Cr$_2$B$_3$ in Cmcm | PBEsol | shear modulus 211 GPa | Young's modulus 519 GPa
Ca$_7$Ce$_8$Re$_8$CdH$_{48}$ in F-43m | r2SCAN+U | shear modulus 41 GPa | Young's modulus 105 GPa
weberite-type Pr$_3$NbO$_7$ | r²SCAN | shear modulus 76 GPa | Young's modulus 193 GPa
hafnium silicon selenide in P4/nmm | r2SCAN+rVV10 | shear modulus 72 GPa | Young's modulus 178 GPa
Cd$_3$TeS$_2$ in Fdd2 | r2SCAN+rVV10 | shear modulus 15 GPa | Young's modulus 42 GPa
Sc$_7$Ni$_2$Te$_2$ in Imm2 | r²SCAN | shear modulus 39 GPa | Young's modulus 101 GPa
Ni4Ir3 in I4/mmm | r²SCAN | shear modulus 135 GPa | Young's modulus 345 GPa
Nb$_3$Ru$_5$B$_2$ in P4/mbm | r²SCAN | shear modulus 159 GPa | Young's modulus 402 GPa
MoZn$_7$ in Fm-3m | PBEsol | shear modulus 51 GPa | Young's modulus 133 GPa
NaPbBi$_2$ in Cmm2 | r²SCAN | shear modulus 10 GPa | Young's modulus 28 GPa
RbAg2SbS4 in P3221 | r²SCAN | shear modulus 14 GPa | Young's modulus 38 GPa
VFeH in Pmma | r²SCAN | shear modulus 95 GPa | Young's modulus 238 GPa